Computed values

With rev-vdW-DF2, we obtain for La substituting for Sc in Sc4Ir7Ge6 (space group Im-3m) (1 in 8) a DOS within ~0.4 eV of EF of 0.411 states/eV per atom.
Calculations on a neutral fluorine-site vacancy (VF) (site 3 of 6) in triclinic NaCuZr2F11 (space group No. 2) (30-atom cell, chemical potentials of the pure elements) with DFT (r2SCAN) yield a formation enthalpy of 4.1 eV.
Calculations on YV2Pd9 (space group P4/mmm) with DFT (r2SCAN) yield a DOS within ~0.4 eV of EF of 0.754 states/eV per atom, a spin polarisation in the vicinity of the Fermi level of 60.15 % and a largest single-site spin moment (m_max) of 1.399 μB.
With MACE-MPA-0 (machine-learned potential), we obtain for a neutral interstitial hydrogen atom (H_i) in WC-type ZrSe (Se-rich environment, 54 atoms per supercell) a formation enthalpy of -0.6 eV.